Simulation summary

We ran r2SCAN on La₂Pt₆Si [C2/m, monoclinic] and found that its states at the Fermi level is 0.38 per eV per atom.
When HfZr₂Co₂Pd₂As₄ [Pm, monoclinic] is calculated with r2SCAN, the states at the Fermi level is 0.32 per eV per atom.